Calculated properties

We ran PBEsol on grain-boundary diffusion of Mg in the Σ9 (114)[1-10] symmetric tilt boundary of bcc Mo (remark: the same calculation in r2SCAN missed its lab check; may depend on the cell's width) and found that its magnesium interstitial or interstitialcy migration barrier in the [1-10] direction is 1.54 eV.